Within AM05, Ti$_{3}$Cr$_{2}$MoN$_{6}$ in P$\bar{6}$ (remark: doubtful) is found to have a D(E) averaged from about 0.4 eV below to about 0.4 eV above E$_{F}$ of 0.367 states/eV per atom and a spin polarization near E$_{F}$ of 5.40 %.
B substituting for N (site 1 of 2) in Ti3CN2 in P21/m (25% B) was studied in SCAN, where its D(E) averaged from about 0.4 eV below to about 0.4 eV above E$_{F}$ equals 0.275 states/eV per atom.
Ga$_{3}$PAsSb in P3m1 was studied in revPBE, where its D(E) averaged from about 0.4 eV below to about 0.4 eV above E$_{F}$ equals 0.035 states/eV per atom.
Within PBEsol, bismuth at the silicon position (Bi$_{\mathrm{Si}}$) (site 3 of 3) in Pt$_{2}$Pd$_{2}$GeSi$_{3}$ in Pm (under -1.6% of biaxial strain in the (001) plane (on the ordered crystal's own axes), 16.7% Bi) is found to have a D(E) averaged from about 0.4 eV below to about 0.4 eV above E$_{F}$ of 0.371 states/eV per atom.
NbWS$_{2}$Se$_{2}$ in P3m1 was studied in PBEsol, where its D(E) averaged from about 0.4 eV below to about 0.4 eV above E$_{F}$ equals 0.386 states/eV per atom.
A neutral Si vacancy (site 2 of 5) in SnSi5C4Ge2 in P1 (24-atom cell) was studied in revTPSS, where its D(E) averaged from about 0.4 eV below to about 0.4 eV above E$_{F}$ equals 0.154 states/eV per atom.
Antimony at the germanium position (Sb$_{\mathrm{Ge}}$) in Pd$_{4}$Al$_{3}$Ge in R3 (1 in 4) was studied in PBE (remark: doubtful), where its D(E) averaged from about 0.4 eV below to about 0.4 eV above E$_{F}$ equals 0.264 states/eV per atom.
Within r2SCAN+rVV10, PtNiSi$_{2}$ in Pmc2$_{1}$ is found to have a D(E) averaged from about 0.4 eV below to about 0.4 eV above E$_{F}$ of 0.250 states/eV per atom.
MAX-phase Mo$_{2}$GaC was studied in r²SCAN, where its D(E) averaged from about 0.4 eV below to about 0.4 eV above E$_{F}$ equals 0.554 states/eV per atom.
TaW3Si8 in Cmmm was studied in PBE, where its D(E) averaged from about 0.4 eV below to about 0.4 eV above E$_{F}$ equals 0.234 states/eV per atom.
NbSTe in R3m was studied in r2SCAN+D3(BJ)-ATM (remark: doubtful), where its D(E) averaged from about 0.4 eV below to about 0.4 eV above E$_{F}$ equals 0.715 states/eV per atom.
A neutral Sb vacancy (next to 3 Al and 1 Ga) in Ga2AlPSb2 in P3m1 (24-atom cell) was studied in PBEsol+D3, where its D(E) averaged from about 0.4 eV below to about 0.4 eV above E$_{F}$ equals 0.144 states/eV per atom.
Neutral nickel on the selenium site (Ni$_{\mathrm{Se}}$) in hexagonal nickel selenide in P6$_{3}$/mmc (32-atom cell) was studied in SCAN, where its D(E) averaged from about 0.4 eV below to about 0.4 eV above E$_{F}$ equals 0.738 states/eV per atom.
Cl substituting for Se (site 4 of 5) in Pt3SSe5 in P3m1 (20% Cl) was studied in vdW-DF-cx, where its D(E) averaged from about 0.4 eV below to about 0.4 eV above E$_{F}$ equals 0.438 states/eV per atom.
Boron at the germanium position (B$_{\mathrm{Ge}}$) in ordered Sn$_{0.5}$Ge$_{0.5}$ in P4/nmm (1 in 16) was studied in PBE, where its D(E) averaged from about 0.4 eV below to about 0.4 eV above E$_{F}$ equals 0.522 states/eV per atom.
Within PBE, a substitutional magnesium atom (Mg$_{\mathrm{Ag}}$) in fcc silver (1 in 27) (remark: doubtful) is found to have a D(E) averaged from about 0.4 eV below to about 0.4 eV above E$_{F}$ of 0.260 states/eV per atom.